First-principles data

Formula  Symmetry  Case  Method  Remark  Mean atomic volume [A^3/atom]
barium lead ruthenium oxide (BaPbRu2O6)  I-42m  -  DFT (LDA)  doubtful  12.2
GeHfO8Si2  P3m1  -  PET-OMAD-S (machine-learned potential)  -  20.7
FeYAsS  P4/nmm  -  SevenNet-l3i5 (machine-learned potential)  doubtful: it relaxed to a cell whose proportions differ from the given one's by over 8%  18.3
CoGe2 (cobalt digermanide)  Cmce  -0.5% uniaxial strain along [010]  PET-MAD-S 1.6 (machine-learned potential)  -  14.0